Computed values

We ran HSE06 on substitutional Sb on the Se site (site 1 of 5) in a sheet of ordered Hf0.75Ti0.25S0.75Se1.25 (1 in 15) (remark: doubtful) and found that its E_vac − E_F is 5.75 eV.

We ran LDA on the (11-20) surface of titanium aluminum carbide Ti2AlC (space group R3m) (9.1 Å film) and found that its E_vac − E_F is 3.15 eV.

When the (10-10) intermetallic Y3Rh2PdIn3 surface (space group P-62m) (6.5 Å film) is calculated with WC, the E_vac − E_F is 2.85 eV.

We ran HISS on the (010) intermetallic Au7Zn2Ga2 surface (space group Imm2) (12.4 Å film) and found that its E_vac − E_F is 4.81 eV.

When the (100) intermetallic RhCu2In surface (space group I-4m2) (7.8 Å film) is calculated with r2SCAN, the E_vac − E_F is 4.44 eV.

We ran HSE06 on the (100) intermetallic V4Pd surface (space group Fmmm) (9.2 Å film) and found that its E_vac − E_F is 3.78 eV.

We ran PBEsol on the (001) intermetallic CoPd2Ni5 surface (space group Immm) (7.5 Å film) and found that its E_vac − E_F is 4.74 eV.

We ran PBEsol on a (100)-cut slab of intermetallic Au2InSn (about 8 Å thick ({11-20} on the underlying hexagonal axes), with Sb for the outermost In) and found that its E_vac − E_F is 4.62 eV.